Computed values

## (2×2)-O/Ru(0001) (0.25 ML, hcp hollow), Hf atom (bonded to 4 N, and to O of the surface) of intact adsorbed Hf(NEtMe)4, adsorbed at a surface density of 0.57 × 10¹⁴ per cm²
r2SCAN ΔSCF on r2SCAN+rVV10 geometries results
remark: not checked against measurements; less sure for a transition metal in a compound
core-level Hf 4f7/2 binding-energy shift (relative to Hf bonded to 4 N in gaseous Hf(NEtMe)4, after adding the adsorbate-free surface's work function): 0.75 eV
initial-state part of the Hf 4f7/2 shift (relative to Hf bonded to 4 N in gaseous Hf(NEtMe)4, after adding the adsorbate-free surface's work function): 2.42 eV
final-state (screening) part of the Hf 4f7/2 shift (relative to Hf bonded to 4 N in gaseous Hf(NEtMe)4, after adding the adsorbate-free surface's work function): -1.67 eV

## α-Al2O3 (R-3c, rhombohedral), Ca_Al–V_Al, q = -2
DFT-r2SCAN results
O Bader charge (one atom, 4.3 Å from the defect center): -1.64 e
O Bader charge (one atom, 4.5 Å from the defect center): -1.64 e
O Bader charge (one atom, 4.6 Å from the defect center): -1.64 e
Al Bader charge (one atom, 5.0 Å from the defect center): 2.50 e

## hydroxylated monoclinic HfO2(001) surface (7.6 bridging OH/nm²), C atom (bonded to H and 2 C; one of 3 alike) of intact adsorbed HfCp(NMe2)3, adsorbed at a surface density of 0.95 × 10¹⁴ per cm²
PBEsol ΔSCF on r2SCAN+rVV10 geometries results
remark: not checked against measurements; partly dissociated, with a bond stretched by over 18%; at best metastable, as a reacted form is lower
C 1s BE shift from gas-phase CpHf(NMe2)3 (reference atom: C bonded to H, 2 C and Hf): -1.49 eV

## enol H(hfac) adsorbate on a clean GaAs(110) surface, non-dissociative adsorption, θ = 0.74 nm⁻²
RPBE-D3//r2SCAN+rVV10 results
remark: the same calculation in r2SCAN+rVV10 missed its lab check
binding energy to the surface (negative if bound): -0.41 eV

## Pt(MeCp)Me3 adsorbed on bare GaN(10-10), coverage 1.01 per nm², intact
r2SCAN+rVV10 results
remark: not checked against measurements; partly dissociated, with a bond stretched by over 18%; at best metastable, as a reacted form is lower in r2SCAN+rVV10
binding energy to the surface (negative if bound): -1.73 eV

## amorphous In-Ga-Zn-O (In:Ga:Zn = 1:3:6), O atom (neighbours Ga at 1.92 Å (which has 4 O), Ga at 2.00 Å (4 O), Zn at 2.06 Å (4 O), Zn at 2.26 Å (4 O); 2.39 Å from the defect) at an O vacancy (charge +2; the missing O was bonded to 1 Ga and 3 Zn; nearest metals Ga at 2.0 Å, Zn at 2.1 Å, Zn at 2.7 Å, Zn at 2.8 Å and Ga at 3.4 Å)
r2SCAN with half a core hole results
remark: such values missed their lab check; a learned potential made the glass
ΔE_onset (O K-edge XAS, relative to the same atom without the defect): 0.28 eV
O K-edge absorption centroid shift relative to the same atom without the defect: -0.33 eV

## t-ZrO2:Sc (P42/nmc) with 12.5% Sc on the cation sublattice and 3.12% charge-compensating V_O on the O sublattice, coherent with the (001) plane of the polar phase at 0% biaxial strain, in its own most stable orientation, one SQS supercell (Zr28Sc4O62)
DFT-r2SCAN results
remark: the same calculation in r2SCAN+rVV10 missed its lab check
ΔE vs. polar Pca21 film: -2.0 meV per formula unit

## a-InGaZnO4 terminated by OH at an areal density of 6.9 nm⁻², band of the O-H stretch of hydrogen-bonded OH bonded to Ga and In (one mode per cell) at the reacting site before the step O-H* + WF6 → O-WF5* + HF, cell area 1.2 nm²
rev-vdW-DF2 results
remark: such values missed their lab check in r2SCAN+rVV10; one small patch, and a learned potential made the glass
wave number (harmonic): 3225 cm^-1

## zircon-type HfSiO4, Na_Si
DD-RSH-CAM results
(1+/0) thermodynamic transition level above the valence band edge: 2.78 eV
(1+/0) thermodynamic transition level below the conduction band edge: 6.11 eV
(0/2−) thermodynamic transition level above the valence band edge: 3.68 eV
(0/2−) thermodynamic transition level below the conduction band edge: 5.22 eV
(2−/3−) thermodynamic transition level above the valence band edge: 3.68 eV
(2−/3−) thermodynamic transition level below the conduction band edge: 5.21 eV

## clean Nb(110) single-crystal surface, ordered monolayer of the amine C12H27N (R-NH2 → RNH2*, R = dodecyl)
r2SCAN+rVV10 on rev-vdW-DF2 geometries results
remark: this kind of calculation missed its lab check
grafting density giving the lowest per-molecule energy (of 3.72, 4.34 and 5.21): 3.72 molecules/nm²

## reaction Al(CH3CH(CH2)CH3)2(EtCp)* → Al(CH3CH(CH2)CH3)(EtCp)* + CH3CH(CH2)CH3* on Al-terminated NiAl(100)
harmonic transition-state theory on r2SCAN+rVV10//rev-vdW-DF2 results
remark: the same calculation in rev-vdW-DF2 missed its lab check on barriers; a bond is so stretched that an adsorbate may be little more than its pieces; an adsorbate's ring lies on the surface, and has nearly left its metal; no saddle was found on the path
log10(kf/s⁻¹) at 200 °C: 12.7
log10(kf/s⁻¹) at 300 °C: 12.9
log10(kf/s⁻¹) at 400 °C: 13.0

## zinc-blende InP (F-43m), Be on In's site next to Si on In's site, charge 0, Cs symmetry, local vibrational mode: the 8th highest of 12 found about its light atoms, in a phonon gap
DFT-r2SCAN results
remark: its lab check passed, but had no case like this; further local modes may be missing; the cell may be too small
wave number within the harmonic approximation: 247 cm^-1
harmonic frequency with the defect's ²⁸Si replaced by ³⁰Si: 247 cm^-1

## aqueous cleavage of the Si-O bond of Si(OSiH3)2(O⁻)-OSiH3 (a cluster model of SiO2 in an alkali) by water, extra explicit H2O: 3, medium: pure water, mechanism: associative
PBE0-D3(BJ)/SMD//B3LYP-D4 results
remark: this method missed its lab check
Δ‡G at 25 °C (greatest increase from the reactants or any preceding local minimum): 77.6 kJ/mol
log10 of the Eyring rate constant per bond (s⁻¹) in pure water at 25 °C: -0.8

## clean Si(001)-(2×1) surface, band of the bend of SiH bonded to B, two Si and Sn (2 modes per cell) at the reacting site after the step BH3(g) → BH2* + H* (at the two atoms of one dimer (bare Si and bare Sn)), cell area 2.4 nm²
r2SCAN+rVV10 results
remark: the product may have lower forms
mean harmonic wavenumber weighted by IR intensity: 614 cm^-1

## tetragonal (P42/nmc) Hf0.75Zr0.25O2 with Al on 6.25% of the cation sites and compensating vacancies on 1.56% of the O sites, stress-free, one quasi-random Hf23Zr7Al2O63 cell
DFT-r2SCAN results
remark: the same calculation in r2SCAN+rVV10 missed its lab check; the tetragonal cell is distorted, and is tetragonal only on average; the cell is held, and may deform if free
mean static relative permittivity at constant strain: 48.7
lowest principal static κ at fixed strain: 21.0
intermediate principal component of the static permittivity tensor (clamped): 47.5
maximum principal value of the clamped static dielectric tensor (constant strain): 77.5

## beta-Ga2O3 (C2/m, monoclinic), Li_Ga–Si_Ga, charge -1, on the Ga site with 4 O at 1.84 to 1.87 Å and the Ga site with 6 O at 1.94 to 2.07 Å, atom: O with 1 Si at 1.68 Å and 2 Ga at 2.05 to 2.22 Å, 1.7 Å from the defect
PBEsol ΔSCF on r2SCAN geometries results
remark: such values missed their lab check
O 1s core-level shift relative to the same site in the perfect crystal: 0.09 eV
ΔEB(O 1s) relative to the perfect-crystal O site average: 0.20 eV